First-principles data

compound & symmetry & method & remark & result \\
\hline
ZnAl2Si2 & Pmma & r2SCAN & - & ΔE vs. competing phases 33 meV per atom; cohesive energy 3.57 eV per atom; N(E$_F$) 0.20 per eV per atom \\
Cu1 H6 Ra1 Rh1 & P6$_3$/m & r2SCAN & - & ΔE vs. competing phases -12 meV per atom \\
Ga2 Mn3 Si4 & Cmcm & r2SCAN & - & ΔE vs. competing phases 46 meV per atom \\
C1 Mg2 N2 O1 & C2/m & r2SCAN+rVV10 & - & ΔE vs. competing phases 35 meV per atom; cohesive energy 5.47 eV per atom \\
bismuth arsenide & R$\bar{3}$m & r2SCAN+rVV10 & - & ΔE vs. competing phases 71 meV per atom; N(E$_F$) 0.08 per eV per atom \\
Cu1 O4 Sc2 & P2$_1$/c & r2SCAN & - & ΔE vs. competing phases 89 meV per atom; cohesive energy 6.22 eV per atom \\
Ni1 P2 Zn1 & P$\bar{3}$m1 & r2SCAN & - & ΔE vs. competing phases 199 meV per atom; N(E$_F$) 0.41 per eV per atom \\
Mg2 O5 Sc2 & P2/m & r2SCAN & - & ΔE vs. competing phases 61 meV per atom; cohesive energy 6.26 eV per atom \\
Al2 O5 Ta1 & P1 & r2SCAN & - & ΔE vs. competing phases 69 meV per atom \\
Y$_2$Mn$_2$Cm$_2$O$_5$Te$_2$F$_2$ & C2 & r2SCAN & - & ΔE vs. competing phases 110 meV per atom \\
Hg1 Mn1 S2 & R3m & r2SCAN & - & ΔE vs. competing phases 36 meV per atom \\
ZrCoNi2P & Pmmn & r2SCAN+rVV10 & - & ΔE vs. competing phases 37 meV per atom; cohesive energy 5.61 eV per atom; N(E$_F$) 0.68 per eV per atom \\
Al3 C2 Zr5 & Cmcm & r2SCAN & - & ΔE vs. competing phases 34 meV per atom; cohesive energy 6.15 eV per atom; N(E$_F$) 0.31 per eV per atom \\
Ge1 O5 Ti2 & Imma & r2SCAN+U & - & ΔE vs. competing phases 35 meV per atom; N(E$_F$) 0.02 per eV per atom \\
Zn2Ni2O5 & C2/m & r2SCAN+U & - & ΔE vs. competing phases 63 meV per atom; N(E$_F$) 0.09 per eV per atom \\
Cr1 I1 Se1 & I4$_1$md & r2SCAN+rVV10 & with spin-orbit coupling & ΔE vs. competing phases 42 meV per atom \\
Ge2 Li2 Mo9 O24 Y2 & R3m & r2SCAN+rVV10 & - & ΔE vs. competing phases 37 meV per atom \\
CoAu2Mo2Te5 & P21/m & r2SCAN+rVV10 & - & ΔE vs. competing phases 52 meV per atom; cohesive energy 3.88 eV per atom \\
NbMn6Os3 & R32 & r2SCAN & - & ΔE vs. competing phases 53 meV per atom; N(E$_F$) 0.61 per eV per atom \\
NFO & Ima2 & r2SCAN+U & - & ΔE vs. competing phases 24 meV per atom \\
Nb1 Ni3 P3 & Amm2 & r2SCAN+rVV10 & - & ΔE vs. competing phases 41 meV per atom \\
Fe4 Ni3 Pt1 Si16 & P4/mmm & r2SCAN & - & ΔE vs. competing phases 40 meV per atom; N(E$_F$) 0.33 per eV per atom \\
ZrMn2GaGe & I4mm & r2SCAN & - & ΔE vs. competing phases 133 meV per atom; N(E$_F$) 0.50 per eV per atom \\
C3 Sb1 Y2 & Pc & r2SCAN+rVV10 & - & ΔE vs. competing phases 80 meV per atom \\
Pb2 Ra5 Te4 & R$\bar{3}$m & optB86b-vdW & - & ΔE vs. competing phases 29 meV per atom; N(E$_F$) 0.05 per eV per atom \\
Ba1 Pt5 Sr3 & Pbcm & r2SCAN & - & ΔE vs. competing phases 8 meV per atom; N(E$_F$) 0.30 per eV per atom \\
Hf1 N4 Ti2 & C2/c & r2SCAN & - & ΔE vs. competing phases 112 meV per atom; cohesive energy 6.63 eV per atom \\
Cs6 Li1 Sn7 Tl5 & Cm & r2SCAN & - & ΔE vs. competing phases 22 meV per atom \\
Au1 Fe1 Ni2 & Cmcm & r2SCAN & - & ΔE vs. competing phases 20 meV per atom; N(E$_F$) 0.53 per eV per atom \\
Cr4 P3 Sb2 & Pmn2$_1$ & r2SCAN+rVV10 & - & ΔE vs. competing phases 78 meV per atom; cohesive energy 3.81 eV per atom; N(E$_F$) 0.24 per eV per atom \\
Mg2 N1 Nb1 O5 Ti1 & P1 & r2SCAN & - & ΔE vs. competing phases 57 meV per atom; cohesive energy 6.11 eV per atom \\
O6 Rh2 Sn1 Zn1 & Cm & r2SCAN+rVV10 & - & ΔE vs. competing phases 43 meV per atom; cohesive energy 4.76 eV per atom; N(E$_F$) 0.04 per eV per atom \\